Computed values

r2SCAN with HSE06 band edges gives interstitial N (N<sub>i</sub>) in Ca<sub>4</sub>(CN<sub>2</sub>)N<sub>2</sub> [Pnma] a photoluminescence linewidth at 300 K for recombination of a valence-band hole with the defect in charge state -1 of 0.61 eV.

r2SCAN with HSE06 band edges gives a Li-for-Zn substitution (Li<sub>Zn</sub>) in ilmenite-type ZnGeO<sub>3</sub> [R-3] a full width at half maximum of the emission band at 300 K for electron capture at charge 0 of 0.69 eV.

r2SCAN with HSE06 band edges predicts that the Rb vacancy (V<sub>Rb</sub>) in RbLiHfS<sub>3</sub> [Cmcm] (remark: further charges may be stable) has a full width at half maximum of the emission band at 300 K for electron capture at charge 0 of 0.59 eV.

r2SCAN with HSE06 band edges gives Ti on Y's site in orthorhombic Y2TiO5 [Pnma] (site 4c at 0.14 0.25 0.56) a photoluminescence linewidth at 300 K for recombination of a valence-band hole with the defect in charge state 0 of 0.67 eV.

r2SCAN with HSE06 band edges predicts that a Rh-for-Ti substitution (Rh<sub>Ti</sub>) in rutile TiO<sub>2</sub> [P4<sub>2</sub>/mnm] (remark: further charges may be stable) has a full width at half maximum of the emission band at 300 K for electron capture at charge 0 of 0.50 eV.

r2SCAN with HSE06 band edges gives interstitial O in HfW2O8 [P213] a full width at half maximum of the emission band at 300 K for electron capture at charge -1 of 0.80 eV.

r2SCAN with HSE06 band edges predicts that substitutional Mn on the Y site in monoclinic Y2Ba2O5 [C2/m, No. 12] (remark: further charges may be stable) has a photoluminescence linewidth at 300 K for recombination of a valence-band hole with the defect in charge state -1 of 0.68 eV.

r2SCAN with HSE06 band edges gives the Mg vacancy (V<sub>Mg</sub>) in Mg<sub>2</sub>CdS<sub>3</sub> [Fdd2] (site 8a at 0 0 0) (remark: further charges may be stable) a full width at half maximum of the emission band at 300 K for electron capture at charge -1 of 0.44 eV.

r2SCAN with HSE06 band edges gives a Cr-for-Y substitution (Cr<sub>Y</sub>) in RbYO<sub>2</sub> [R-3m] a full width at half maximum of the emission band at 300 K for electron capture at charge +1 of 0.68 eV.

r2SCAN with HSE06 band edges predicts that Ti on Sc's site in CaSc2TiO6 [R3] (site 3a at 0 0 0.22) (remark: further charges may be stable) has a photoluminescence linewidth at 300 K for recombination of a valence-band hole with the defect in charge state 0 of 0.57 eV.

r2SCAN with HSE06 band edges gives a substitutional vanadium impurity at the Zn site in kesterite Ag2GeS4Zn a photoluminescence linewidth at 300 K for recombination of a valence-band hole with the defect in charge state 0 of 0.31 eV.

r2SCAN with HSE06 band edges gives an As-on-In antisite defect (As<sub>In</sub>) in ordered In<sub>0.25</sub>Al<sub>0.75</sub>As [P-43m] a full width at half maximum of the emission band at 300 K for electron capture at charge +1 of 0.23 eV.

r2SCAN with HSE06 band edges predicts that interstitial Al (Al<sub>i</sub>) in monoclinic SrAl<sub>2</sub>O<sub>4</sub> (remark: further charges may be stable) has a photoluminescence linewidth at 300 K for recombination of a valence-band hole with the defect in charge state +1 of 0.74 eV.

r2SCAN+rVV10 with HSE06 band edges predicts that Si on As's site in Sr3As4 [Fdd2] (site 16b at 0.09 0.5 0.0) has a photoluminescence linewidth at 300 K for recombination of a valence-band hole with the defect in charge state -1 of 0.25 eV.

r2SCAN with HSE06 band edges predicts that a Th-on-Na antisite defect (Th<sub>Na</sub>) in K<sub>3</sub>NaTh<sub>2</sub>O<sub>6</sub> [C2/c] has a photoluminescence linewidth at 300 K for recombination of a valence-band hole with the defect in charge state +2 of 0.59 eV.

r2SCAN with HSE06 band edges predicts that a Mg-for-Al substitution (Mg<sub>Al</sub>) in AgAlGe<sub>2</sub>O<sub>6</sub> [C2/c] (remark: further charges may be stable) has a full width at half maximum of the emission band at 300 K for electron capture at charge 0 of 0.60 eV.

r2SCAN+rVV10 with HSE06 band edges gives Li on Mg's site in Mg4ZnSe5 [R3m] (site 3a at 0 0 0.2) (remark: further charges may be stable) a full width at half maximum of the emission band at 300 K for electron capture at charge 0 of 0.45 eV.

r2SCAN with HSE06 band edges predicts that a Mn-for-Mg substitution (Mn<sub>Mg</sub>) in Sr<sub>2</sub>MgMoO<sub>6</sub> [I4/m] has a full width at half maximum of the emission band at 300 K for electron capture at charge +3 of 0.48 eV.

r2SCAN+rVV10 with HSE06 band edges gives a N-for-S substitution (N<sub>S</sub>) in InS [R3m] (site 3a at 0 0 0.29) a full width at half maximum of the emission band at 300 K for electron capture at charge 0 of 0.23 eV.

r2SCAN with HSE06 band edges predicts that a Si-for-vanadium substitution (Si<sub>V</sub>) in cubic HfV<sub>2</sub>O<sub>7</sub> [Pa-3] (remark: further charges may be stable) has a full width at half maximum of the emission band at 300 K for electron capture at charge 0 of 0.70 eV.

r2SCAN with HSE06 band edges predicts that the Ga vacancy (V<sub>Ga</sub>) in Ca<sub>5</sub>Ga<sub>6</sub>O<sub>14</sub> [Cmc2<sub>1</sub>] (site 8b at 0.24 0.1 0.27) has a full width at half maximum of the emission band at 300 K for electron capture at charge -2 of 0.71 eV.

r2SCAN with HSE06 band edges predicts that Mo on As's site in SrAgAsO4 [Cmcm] (remark: further charges may be stable) has a photoluminescence linewidth at 300 K for recombination of a valence-band hole with the defect in charge state 0 of 0.62 eV.

r2SCAN+rVV10 with HSE06 band edges gives a vanadium-for-Hf substitution in HfSnS<sub>3</sub> [Pnma] a full width at half maximum of the emission band at 300 K for electron capture at charge 0 of 0.30 eV.

r2SCAN+rVV10 with HSE06 band edges predicts that a Se-on-Ga antisite defect (Se<sub>Ga</sub>) in Ga<sub>2</sub>TeSe<sub>2</sub> [I4<sub>1</sub>md] (remark: further charges may be stable) has a full width at half maximum of the emission band at 300 K for electron capture at charge 0 of 0.38 eV.